Within r²SCAN+D3(BJ), C16H30Si2 (P-1, no. 2) (at 1.5 GPa) is found to have a wavenumber of the lowest-lying optical phonon at the Brillouin zone centre (negative if imaginary) of 64.43 cm^-1. Within PET-OMat-S (machine-learned potential), CaLa5S8 (I-4, no. 82) is found to have a cell volume per atom of 23.7 Å³/atom. Within TASK, BeP2 (P21/c, no. 14) (at 10 GPa) is found to have a computed minimum direct band gap of 1.327 eV. Within r²SCAN, Al3O2SY9 (P-3m1, no. 164) (+1.5% uniaxial strain along [0001]) is found to have an average DOS within approximately ±0.4 eV of the Fermi level of 0.627 states/eV per atom, an E_strain of 1.703 meV per atom and a tension-positive uniaxial stress of 1.483 GPa.